At the crystal optics for second-harmonic generation (r2SCAN's bands, shifted to HSE06's gap) level, Ra5Nb2O10 in Cmc21, No. 36 (wavelength: 1064) shows a birefringence at 1064 nm of 0.042 and a shortest phase-matched harmonic of 540 nm. At the crystal optics for second-harmonic generation (r2SCAN's bands, shifted to HSE06's gap) level, K3Nb(O2)4 in I-42m, No. 121 shows a birefringence at 1064 nm of 0.005. At the crystal optics for second-harmonic generation (r2SCAN's bands, shifted to HSE06's gap) level, Cs2KTa(O2)4 in I-42m shows a birefringence at 1064 nm of 0.005. According to crystal optics for second-harmonic generation (r2SCAN's bands, shifted to HSE06's gap), GaN (wavelength: 1064) has a birefringence at 1064 nm of 0.027.